Calculated properties

Compound, Case, Method, Remark, Result
uncoated hexagonal La₂O₃ (0001), "ordered monolayer of the alcohol C10H5F17O (R-OH → RO* + H*, R = 1H,1H,2H,2H-perfluorodecyl, H* on a surface anion), grafting density 2.49 molecules/nm², 1 per simulation cell", optB88-vdW on rev-vdW-DF2 geometries, this kind of calculation missed its lab check; such changes were mostly too negative; includes a rearrangement of the surface, coating-induced work function change Δφ from the vacuum level shift under flat-band conditions -1.10 eV
clean Pt(111), "ordered monolayer of the carboxylic acid C12H24O2 (R-COOH → RCOO* + ½ H2, R = undecyl), grafting density 5 molecules/nm², 1 per simulation cell", optB88-vdW on rev-vdW-DF2 geometries, this kind of calculation missed its lab check; such changes were mostly too negative; noisy by about 0.05 eV, work function change upon coating -2.09 eV
clean Al(111), "ordered monolayer of the carboxylic acid C12H24O2 (R-COOH → RCOO* + ½ H2, R = undecyl), grafting density 3.63 molecules/nm², 1 per simulation cell", rev-vdW-DF2, this kind of calculation missed its lab check; such changes were mostly too negative; a thicker slab binds a little more weakly, work function change upon coating -1.37 eV
clean Co(0001), "ordered monolayer of the phosphonic acid C10H6F17O3P (R-PO(OH)2 → RPO3H* + ½ H2, R = 1H,1H,2H,2H-perfluorodecyl), grafting density 3.17 molecules/nm², 1 per simulation cell", r2SCAN+rVV10 on rev-vdW-DF2 geometries, this kind of calculation missed its lab check; such changes were mostly too negative, work function change upon coating -0.05 eV
"bare WC(0001), ending in W", "ordered monolayer of the carboxylic acid C13H26O2 (R-COOH → RCOO* + ½ H2, R = dodecyl), grafting density 3.9 molecules/nm², 2 per simulation cell", BEEF-vdW on rev-vdW-DF2 geometries, "this kind of calculation missed its lab check; such changes were mostly too negative; a carboxylate has bent over, and binds through its carbon too", work function change upon coating -1.26 eV
bare Ag(111), "ordered monolayer of the carboxylic acid C13H23F3O2 (R-COOH → RCOO* + ½ H2, R = 12,12,12-trifluorododecyl), 3.97 molecules per nm², 2 per cell", optB88-vdW on rev-vdW-DF2 geometries, this kind of calculation missed its lab check; such changes were mostly too negative; noisy by about 0.05 eV, work function change upon coating 1.07 eV
bare (100) surface of TiN, "ordered monolayer of the alcohol C8H18O (R-OH → RO* + ½ H2, R = octyl), grafting density 3.74 molecules/nm², 1 per simulation cell", BEEF-vdW on rev-vdW-DF2 geometries, this kind of calculation missed its lab check; such changes were mostly too negative, work function change upon coating 0.14 eV
clean Pd(111), "ordered monolayer of the amine C8H19N (R-NH2 → RNH2*, R = octyl), grafting density 5.09 molecules/nm², 1 per simulation cell", optB88-vdW on rev-vdW-DF2 geometries, this kind of calculation missed its lab check; r2SCAN+rVV10's magnetism here may be an artefact; such changes were mostly too negative; noisy by about 0.05 eV, work function change upon coating -3.24 eV
clean β-Ga₂O₃ (010) surface, "ordered monolayer of the amine C6H7N (R-NH2 → RNH2*, R = phenyl), grafting density 4.37 molecules/nm², 3 per simulation cell", BEEF-vdW on rev-vdW-DF2 geometries, this kind of calculation missed its lab check; such changes were mostly too negative, coating-induced work function change Δφ from the vacuum level shift under flat-band conditions -2.15 eV
clean Cu(110), "ordered monolayer of the thiol C4H10S (R-SH → RS* + ½ H2, R = butyl), grafting density 5.58 molecules/nm², 1 per simulation cell", BEEF-vdW on rev-vdW-DF2 geometries, this kind of calculation missed its lab check; without the metal adatoms that real thiolates bind; such changes were mostly too negative; a thicker slab binds a little more weakly, work function change upon coating -0.51 eV
bare (100) surface of ZrN, "ordered monolayer of the phosphonic acid C12H27O3P (R-PO(OH)2 → RPO3H* + ½ H2, R = dodecyl), grafting density 3.18 molecules/nm², 1 per simulation cell", r2SCAN+rVV10 on rev-vdW-DF2 geometries, this kind of calculation missed its lab check; such changes were mostly too negative, work function change upon coating 0.30 eV
β-Si₃N₄(0001) with surface densities of 6.0 nm⁻² for OH and 6.0 nm⁻² for NH, "ordered monolayer of the aminosilane C11H19NSi (O-H* + R-SiMe2(NMe2) → O-SiMe2R* + HNMe2, R = benzyl), grafting density 2 molecules/nm², 1 per simulation cell", optB88-vdW on rev-vdW-DF2 geometries, this kind of calculation missed its lab check; such changes were mostly too negative, coating-induced work function change Δφ from the vacuum level shift under flat-band conditions -0.95 eV
clean Re(0001), "ordered monolayer of the amine C6H7N (R-NH2 → RNH2*, R = phenyl), grafting density 3.81 molecules/nm², 2 per simulation cell", rev-vdW-DF2, "this kind of calculation missed its lab check; such changes were mostly too negative; not every molecule is bonded to the surface; a ring has leant over, and binds through its carbons", work function change upon coating -2.06 eV
clean Ni(111), "ordered monolayer of the alkyne C10H18 (R-C≡CH → RCC* + ½ H2, R = octyl), grafting density 4.81 molecules/nm², 1 per simulation cell", r2SCAN+rVV10 on rev-vdW-DF2 geometries, this kind of calculation missed its lab check; such changes were mostly too negative, work function change upon coating -1.27 eV
clean β-Mo₂N (001) surface, "ordered monolayer of the phosphonic acid C12H27O3P (R-PO(OH)2 → RPO3H* + ½ H2, R = dodecyl), grafting density 3.69 molecules/nm², 2 per simulation cell", BEEF-vdW on rev-vdW-DF2 geometries, "this kind of calculation missed its lab check; r2SCAN+rVV10's magnetism here may be an artefact; such changes were mostly too negative; protons moved, so the layer isn't quite the equation's product", work function change upon coating -0.93 eV
pristine (110) surface of rutile SnO₂, "ordered monolayer of the thiol C6HF5S (R-SH → RS* + H*, R = pentafluorophenyl, H* on a surface anion), grafting density 3.11 molecules/nm², 2 per simulation cell", optB88-vdW on rev-vdW-DF2 geometries, this kind of calculation missed its lab check; sensitive to the slab's thickness; such changes were mostly too negative, coating-induced work function change Δφ from the vacuum level shift under flat-band conditions -0.21 eV